DFT results

At the r2SCAN level, Al1 Ga2 Ta5 in I4/mcm shows a R(450 nm) of 51 %, a R(550 nm) of 51 %, a R(633 nm) of 52 % and a R(650 nm) of 53 %.
According to r2SCAN, Al1 Mg2 Pd2 in Immm has a R(450 nm) of 55 %, a R(550 nm) of 58 %, a R(633 nm) of 61 % and a R(650 nm) of 63 %.
At the r2SCAN level, Mo1 N2 Ti1 in P4/mmm shows a R(450 nm) of 65 %, a R(550 nm) of 76 %, a R(633 nm) of 77 % and a R(650 nm) of 78 %.
At the r2SCAN level, Au5 Mg1 Zn1 in P4/mmm shows a R(450 nm) of 54 %, a R(550 nm) of 81 %, a R(633 nm) of 84 % and a R(650 nm) of 85 %.
At the r2SCAN level, V4Mn3Rh in P4/mmm shows a R(450 nm) of 51 %, a R(550 nm) of 52 %, a R(633 nm) of 56 % and a R(650 nm) of 57 %.
At the r2SCAN level, Mg8 Pd2 Sn3 in Cmmm shows a R(450 nm) of 66 %, a R(550 nm) of 69 %, a R(633 nm) of 70 % and a R(650 nm) of 70 %.
According to r2SCAN, Mn1 Ni2 Pt1 in P4/mmm has a R(450 nm) of 62 %, a R(550 nm) of 61 %, a R(633 nm) of 51 % and a R(650 nm) of 50 %.
At the r2SCAN level, Ag4 Al1 La1 in Cmmm shows a R(450 nm) of 45 %, a R(550 nm) of 60 %, a R(633 nm) of 68 % and a R(650 nm) of 69 %.
At the r2SCAN level, Al1 Co1 Ni1 Zr1 in F-43m shows a R(450 nm) of 39 %, a R(550 nm) of 53 %, a R(633 nm) of 58 % and a R(650 nm) of 57 %.
According to r2SCAN, Ag1 Rh5 Sc6 in Immm has a R(450 nm) of 30 %, a R(550 nm) of 43 %, a R(633 nm) of 56 % and a R(650 nm) of 57 %.
According to r2SCAN, F8 Rh1 Tl2 in C2/m has a R(450 nm) of 11 %, a R(550 nm) of 15 %, a R(633 nm) of 15 % and a R(650 nm) of 15 %.
At the r2SCAN level, Ir1 O1 Y3 in Cmcm shows a R(450 nm) of 36 %, a R(550 nm) of 44 %, a R(633 nm) of 44 % and a R(650 nm) of 44 %.
According to r2SCAN, Ag3 Al7 in P-1 has a R(450 nm) of 78 %, a R(550 nm) of 80 %, a R(633 nm) of 80 % and a R(650 nm) of 80 %.
At the r2SCAN level, Mn2FeCo2IrAl2 in P-4m2 shows a R(450 nm) of 49 %, a R(550 nm) of 49 %, a R(633 nm) of 52 % and a R(650 nm) of 52 %.
According to r2SCAN+U, Mn1 O6 Rh2 in P4₂/mnm has a R(450 nm) of 32 %, a R(550 nm) of 32 %, a R(633 nm) of 35 % and a R(650 nm) of 35 %.
According to r2SCAN, Ga2 Pt1 Ti1 in P4/mmm has a R(450 nm) of 46 %, a R(550 nm) of 52 %, a R(633 nm) of 52 % and a R(650 nm) of 52 %.